PBEsol predicts that rhombohedral lead zinc sulfide (PbZnS2) (R-3m, rhombohedral) has a calculated band gap E_g of 0.00 eV. HSE06 gives hexagonal intermetallic Pd5Zn (P-62m, hexagonal) a calculated band gap E_g of 0.00 eV. HSE06 predicts that orthorhombic ordered GaAs0.25Sb0.75 (Amm2, orthorhombic) has a calculated band gap E_g of 0.21 eV. Experimentally, GaAs0.25Sb0.75 (alloy, F-43m) has a band gap of 0.68 eV (polycrystal, 300 K, optical). sX-LDA predicts that alpha-beryllium monoxide has a calculated band gap E_g of 9.43 eV. When it is measured, the band gap is 10.5 eV (300 K, average over anisotropy). SOGGA11-X predicts that Ba3Mg2As4 (C2/m) has a calculated band gap E_g of 1.74 eV. HSE06 predicts that rhombohedral sodium aluminum sulfide (NaAlS2) (R-3m, rhombohedral) has a calculated band gap E_g of 3.55 eV. r²SCAN gives trigonal Cd3Zn3SeTe5 (P3m1, trigonal) a calculated band gap E_g of 0.76 eV. LDA gives CaAuAg (Imma) a calculated band gap E_g of 0.00 eV.